First-principles data

Within r2SCAN+U+rVV10, Cl2 F5 Mn2 Tl3 (No. 139) is found to have a minimum Mn–F interatomic distance of 2.08 Å, a minimum Mn–Cl interatomic distance of 2.56 Å and a minimum Tl–F interatomic distance of 2.96 Å.